Computed values

Crystal, System, Functional, Remark, E_TS (vs. free gas + empty glass) [eV]
a-Hf2Si2O5N2, "reaction Hf-O + NH3 → Hf-NH2 + H-O of one molecule with one Hf-O bond, at one 2.24 Å bond picked for a low transition state, with the attacked Hf bonded to 6 O, and the leaving O to 1 Si and 2 Hf at angles of 98° and 142° to the bond", PBE0-D3(BJ) on r2SCAN+rVV10 geometries, "barely checked against measurements; a learned potential made the glass; other bonds change too; probably about 0.2 eV too low, to judge by coupled cluster on molecules; the search is unsure in glasses with a metal; includes a lasting rearrangement of the glass", -0.31